Calculated properties

Crystal  Case  Functional  Remark  Result
O vacancy with Mg in place of Hf beside it near the interface of amorphous HfO2 on amorphous In2O3  0.6 Å from interface 1 on the amorphous In<sub>2</sub>O<sub>3</sub> side  DFT-HSE06  one site in one model; this method missed its lab check  isotropic In-115 hyperfine coupling constant of the atom with the largest spin density, charge state -1 3421.8 MHz
In on As's site near the interface of HfO2 on In-terminated InAs(001)  8.2 Å into the InAs from interface 1, the upper cation-terminated (001) face of InAs against HfO2, at a site bonded to 4 In  DFT-HSE06  one site in one model; this method missed its lab check  isotropic In-115 hyperfine coupling constant of the atom with the largest spin density, charge state +3 -389.2 MHz